Calculated properties

Task: estimate the MACE-MPA-0 (machine-learned potential) result for TaMo2N [C2/m].
Answer: enthalpy of formation -0.38 eV per atom

Q: What does PET-OMAD-S (machine-learned potential) give for GaAl3P3As [Pmm2]?
A: The Voigt–Reuss–Hill shear modulus is 41.21 GPa, the Hill-averaged Young's modulus is 105.0 GPa, the Poisson's ratio from the Hill-averaged bulk and shear moduli is 0.275, the hardness (Vickers, empirical estimate) is 6.222 GPa, the longitudinal wave velocity of the polycrystalline aggregate is 6.484 km/s and the transverse sound velocity v_t of the polycrystalline aggregate is 3.614 km/s.